{"formula": "Cu4Si", "sg": "I4/m", "case": "(110) surface plane, 7.9 Å thick film", "xc": "r2SCAN-L", "D(E) averaged from about 0.2 eV below to about 0.2 eV above EF [states/eV per atom]": 0.326}
{"formula": "PdAu3", "sg": "P63/mmc", "case": "(10-10) surface plane, 9.8 Å thick film", "xc": "HSE06", "D(E) averaged from about 0.2 eV below to about 0.2 eV above EF [states/eV per atom]": 0.246}
{"formula": "Sc2RuCo", "sg": "Fm-3m", "case": "(110) surface plane, 6.6 Å thick film", "xc": "AM05", "D(E) averaged from about 0.2 eV below to about 0.2 eV above EF [states/eV per atom]": 1.329}
{"formula": "La4Pd2Sn5", "sg": "C2/m", "case": "(110) surface plane, 12.9 Å thick film", "xc": "r2SCAN+SOC", "D(E) averaged from about 0.2 eV below to about 0.2 eV above EF [states/eV per atom]": 0.622}
{"formula": "Ru", "sg": "R-3m", "case": "(0001) surface plane, 17.1 Å thick film", "xc": "HSE06", "D(E) averaged from about 0.2 eV below to about 0.2 eV above EF [states/eV per atom]": 0.721}
{"formula": "V2Mo", "sg": "I4/mmm", "xc": "PBEsol", "D(E) averaged from about 0.2 eV below to about 0.2 eV above EF [states/eV per atom]": 1.149, "average Fermi velocity [10⁵ m/s]": 4.148}
{"formula": "Ru3Ir2NiAl2", "sg": "P4/mmm", "case": "(110) surface plane, 9.6 Å thick film", "xc": "r2SCAN+rVV10", "D(E) averaged from about 0.2 eV below to about 0.2 eV above EF [states/eV per atom]": 0.860}
{"formula": "ScPtAgIn", "sg": "F-43m", "xc": "PBEsol", "D(E) averaged from about 0.2 eV below to about 0.2 eV above EF [states/eV per atom]": 0.515, "average Fermi velocity [10⁵ m/s]": 5.704, "modulus of rigidity (Hill average) [GPa]": 35.06, "Young's modulus (Voigt–Reuss–Hill average) [GPa]": 96.55, "c11 [GPa]": 147.0, "c12 [GPa]": 122.8}
{"formula": "Pt4PdZn5", "sg": "P4/mmm", "xc": "HSE06", "D(E) averaged from about 0.2 eV below to about 0.2 eV above EF [states/eV per atom]": 0.182}
{"formula": "Y4RuCu3", "sg": "P4/mmm", "case": "(110) surface, 4.8 Å film", "xc": "PBEsol", "D(E) averaged from about 0.2 eV below to about 0.2 eV above EF [states/eV per atom]": 0.838}
{"formula": "Ti3VAl2N2", "sg": "P3m1", "xc": "HSE06", "D(E) averaged from about 0.2 eV below to about 0.2 eV above EF [states/eV per atom]": 0.400}
{"formula": "Nb4Mo3Cr", "sg": "P4/mmm", "case": "(110) surface plane, 11.2 Å thick film", "xc": "HSE06", "D(E) averaged from about 0.2 eV below to about 0.2 eV above EF [states/eV per atom]": 0.674}
{"formula": "InAl2C", "sg": "P63/mmc", "case": "(10-10) surface, 13.5 Å film", "xc": "PBEsol", "D(E) averaged from about 0.2 eV below to about 0.2 eV above EF [states/eV per atom]": 0.241}
{"formula": "Rh2B", "sg": "Pnnm", "case": "(001) surface plane, 6.3 Å thick film", "xc": "HISS+SOC", "D(E) averaged from about 0.2 eV below to about 0.2 eV above EF [states/eV per atom]": 0.479}
{"formula": "Mg4In3Ga2", "case": "(110)-oriented film, around 8 Å in thickness, indices relative to the ordered structure's axes", "xc": "PBEsol", "D(E) averaged from about 0.2 eV below to about 0.2 eV above EF [states/eV per atom]": 0.408}
{"formula": "Ca4YSe5", "sg": "I4/m", "case": "(110) surface plane, 13.0 Å thick film", "xc": "r2SCAN", "D(E) averaged from about 0.2 eV below to about 0.2 eV above EF [states/eV per atom]": 0.260}
{"formula": "HfAg3", "sg": "P4/nmm", "case": "(100) surface plane, 4.8 Å thick film", "xc": "SG4", "D(E) averaged from about 0.2 eV below to about 0.2 eV above EF [states/eV per atom]": 0.587}
{"formula": "WRhPt", "sg": "I4mm", "case": "(100) surface plane, 5.5 Å thick film", "xc": "LDA", "D(E) averaged from about 0.2 eV below to about 0.2 eV above EF [states/eV per atom]": 1.202}
{"formula": "Co4PtNi", "sg": "Pmm2", "xc": "HSE06", "D(E) averaged from about 0.2 eV below to about 0.2 eV above EF [states/eV per atom]": 0.314, "near-EF spin polarization [%]": -38.26, "highest spin moment of any atom [μ_B]": 2.209}
{"formula": "SrLaAgIn", "case": "(110)-oriented film, roughly 8 Å in thickness, outermost In sites occupied by Ga", "xc": "PBEsol", "D(E) averaged from about 0.2 eV below to about 0.2 eV above EF [states/eV per atom]": 0.789}
{"formula": "Y2RhAl4Ge2", "sg": "I4/mmm", "case": "(001) surface plane, 9.8 Å thick film", "xc": "r2SCAN+rVV10", "D(E) averaged from about 0.2 eV below to about 0.2 eV above EF [states/eV per atom]": 0.596}
{"formula": "Tm", "case": "(001) film, about 8 Å thick, with Zr for the outermost Tm", "xc": "HSE03", "remark": "doubtful", "D(E) averaged from about 0.2 eV below to about 0.2 eV above EF [states/eV per atom]": 1.409, "near-EF spin polarization [%]": -50.43}
{"formula": "Ti2Ru3Ga", "sg": "P-3m1", "case": "(10-10) surface plane, 7.4 Å thick film", "xc": "r2SCAN+SOC", "D(E) averaged from about 0.2 eV below to about 0.2 eV above EF [states/eV per atom]": 0.532}
{"formula": "Sc6PtTe2", "sg": "P-62m", "xc": "r2SCAN", "D(E) averaged from about 0.2 eV below to about 0.2 eV above EF [states/eV per atom]": 1.124}
{"formula": "Ti2Ga3", "sg": "P4/m", "xc": "HSE06", "D(E) averaged from about 0.2 eV below to about 0.2 eV above EF [states/eV per atom]": 0.386}
{"formula": "Fe4Ge", "sg": "I4/m", "case": "(110) surface plane, 13.1 Å thick film", "xc": "r2SCAN", "D(E) averaged from about 0.2 eV below to about 0.2 eV above EF [states/eV per atom]": 0.712, "near-EF spin polarization [%]": -47.32, "highest spin moment of any atom [μ_B]": 2.878}
{"formula": "Pd6SnSb2", "sg": "P-62m", "case": "(10-10) surface plane, 19.3 Å thick film", "xc": "MS-PBEl", "D(E) averaged from about 0.2 eV below to about 0.2 eV above EF [states/eV per atom]": 0.365}
{"formula": "Zr2N", "sg": "I41/amd", "xc": "vdW-DF", "D(E) averaged from about 0.2 eV below to about 0.2 eV above EF [states/eV per atom]": 0.433}
{"formula": "In3AsSb2", "sg": "C2/m", "case": "(100) surface plane, 9.1 Å thick film", "xc": "optB88-vdW", "D(E) averaged from about 0.2 eV below to about 0.2 eV above EF [states/eV per atom]": 0.428}
{"formula": "SrAgIn2Sn", "sg": "I4mm", "case": "(100) surface plane, 4.6 Å thick film", "xc": "WC", "D(E) averaged from about 0.2 eV below to about 0.2 eV above EF [states/eV per atom]": 0.538}
{"formula": "NiTe", "sg": "R3m", "case": "sheet, 3 layers", "xc": "mBEEF", "D(E) averaged from about 0.2 eV below to about 0.2 eV above EF [states/eV per atom]": 0.683}
{"formula": "Pd5Al2", "sg": "C2/c", "case": "(001) surface plane, 7.1 Å thick film", "xc": "PBEsol", "D(E) averaged from about 0.2 eV below to about 0.2 eV above EF [states/eV per atom]": 0.387}